DFT-r2SCAN predicts that N at a vacancy of Pt near Pt on Al's site in Al3Pt2 (space group P-3m1) (replacing one 1a Al atom) has a distance from the N defect atom to the nearest Pt site of the perfect lattice of 1.29 Å.